First-principles data

r2SCAN+rVV10 predicts that Cl8Mn3 in No. 12 has a crystallographic density D_x of 2.97 g/cm^3, an E_coh of 3.36 eV per atom and a total DOS at the Fermi energy of 0.149 per eV per atom. DFT (PBE) gives La3Ti4O12 in Pm a total magnetic moment per atom of 0.00 Bohr magnetons per atom. hybrid DFT (HSE06) predicts that BaYbHf2O6 in Pmc21 has a volume per atom of 13.8 Å³/atom. DFT (r2SCAN) gives Be4N4Si in No. 215 a volume per atom of 7.3 Å³/atom.